Computed values

LDA predicts that HfZr4TiSi4 (P4/m) has a density of states within about 0.4 eV of the Fermi level of 0.793 states/eV per atom.